Simulation summary

| crystal | space group | case | theory | remark | result |
|---|---|---|---|---|---|
| ordered Na0.5Li0.5BaNb2O6 | I4/mmm, No. 139 | under 9 GPa | r2SCAN meta-GGA | doubtful: two programs disagree under PBEsol | d_min(Li–first shell) 2.431 angstrom; longest Li–neighbour distance in the first coordination sphere 2.946 angstrom |
| ordered In0.5Ga0.5As0.25Sb0.75 | R-3m, No. 166 | -0.75% uniaxial deformation along [0001] | DFT (PBEsol) | doubtful | DOS within ~0.2 eV of E_F 0.576 states/eV per atom |
| PtCd2O4 | Cmmm, No. 65 | - | BEEF-vdW | - | m_e* 0.26 mₑ |
| SrCu2GeO4 | P3221 | - | DFT (PBEsol) | - | photon energy at which the absorption coefficient reaches 10 μm⁻¹ 2.171 eV; reflectance R at λ = 589 nm 21.45 %; refractive index at a wavelength of 589 nm 2.647; 589 nm extinction coefficient 0.422; refractive index at a wavelength of 193 nm 2.009; 193 nm extinction coefficient 0.980 |
| Mn3Ag2 | I4/mmm | - | DFT (PBEsol) | doubtful | average volume per atom 13.7 Å³/atom |
| Co3CrS4 | P-43m, No. 215 | - | r2SCAN meta-GGA | doubtful: the average over energy may be far from the value at the Fermi level itself, and can even change the other way | DOS within ~0.2 eV of E_F 0.818 states/eV per atom |
| ordered Cs1.5K0.5AgSb | Pm, No. 6 | - | DFT (PBEsol) | - | direction-averaged hole mass m_h (harmonic mean) 1.658 mₑ; Hill-averaged shear modulus G_H 6.59 GPa; VRH Young's modulus 17.42 GPa; Poisson's ratio (Voigt–Reuss–Hill average) 0.321; longitudinal wave velocity of the polycrystalline aggregate 2.274 km/s |
| OsY6O12 | R-3, No. 148 | - | MACE-MPA-0 (machine-learned potential) | - | Hill-averaged shear modulus G_H 62.42 GPa; VRH Young's modulus 162.8 GPa; second-order elastic constant C11 211.4 GPa; second-order elastic constant C12 105.6 GPa; second-order elastic constant C13 91.03 GPa; second-order elastic constant C33 246.1 GPa |
| CoB2 (cobalt diboride) | Pmmn, No. 59 | - | vdW-DF-cx | doubtful: it includes the strain energy of another functional's geometry | ΔE_f -0.15 eV atom⁻¹ |
| LiBa4Ta3O12 | Im-3m | - | G0W0+BSE | - | E_b^exc of the direct-exciton ground state 0.847 eV; spectral position of the lowest-energy bright exciton 4.171 eV; photon energy at which the absorption coefficient reaches 10 μm⁻¹ 4.020 eV; reflectance R at λ = 589 nm 13.22 %; refractive index at a wavelength of 589 nm 2.143 |
| HfAl4C5 | R-3m | - | SevenNet-l3i5 (machine-learned potential) | - | second-order elastic constant C44 76.74 GPa; Poisson's ratio (Voigt–Reuss–Hill average) 0.314; longitudinal wave velocity of the polycrystalline aggregate 7.154 km/s; shear sound speed (polycrystalline) 3.728 km/s; elastic-constant Debye temperature T_D 570.9 K |
| Mo2Al2WC5 | R3m, No. 160 | - | r2SCAN meta-GGA | - | average volume per atom 10.1 Å³/atom |
| ZrSc4N5 | I4/m, No. 87 | fixed Y4ZrN5 cell | r2SCAN meta-GGA | - | bulk modulus K 83 GPa |
| ScAuCd | P4/mmm | - | optB88-vdW | - | average volume per atom 19.8 Å³/atom |
| Sn4HgSe5 | R-3m, No. 166 | - | PET-OMat-S (machine-learned potential) | - | ΔE_f -0.36 eV atom⁻¹ |
| Pd7Mo | I4/mmm, No. 139 | -2.25% (100) biaxial strain, out-of-plane dimension fixed | r²SCAN+SOC | - | DOS within ~0.2 eV of E_F 0.799 states/eV per atom |
| ordered NbPtS3Te0.5Se0.5 | Cm, No. 8 | - | HSE06 hybrid DFT | doubtful: it includes the strain energy of another functional's geometry | ΔE_f -0.63 eV atom⁻¹ |
| VMo2 | I4/mmm | - | DFT-LDA | - | average volume per atom 14.2 Å³/atom |
| Ga2AuAgSm | P4/nmm, No. 129 | - | HSE06 hybrid DFT | - | DOS within ~0.2 eV of E_F 0.433 states/eV per atom; spin polarization near E_F 7.59 %; largest local spin magnetic moment μ_spin 5.911 μB |
| SrTa2O6 (strontium metatantalate) | P4/mmm, No. 123 | under biaxial strain of +2% in the (001) plane | HSE06 hybrid DFT | - | ε_zz (z normal to the (001) plane) -0.961 % |
| Cu4BeS5 | R3m, No. 160 | under biaxial strain of +1% in the (11-20) plane | MACE-MPA-0 (machine-learned potential) | - | average volume per atom 17.5 Å³/atom |
| Pt3Fe5 | P4/mmm, No. 123 | - | DFT (PBEsol) | - | ΔE_f -0.11 eV atom⁻¹ |
| CdMg3KP3 | Pmm2, No. 25 | - | HSE06 hybrid DFT | - | theoretical band-gap energy 1.74 eV |
| HgBeSi2As4 | I-4, No. 82 | - | DFT-LDA | doubtful: it includes the strain energy of another functional's geometry | ΔE_f -0.08 eV atom⁻¹ |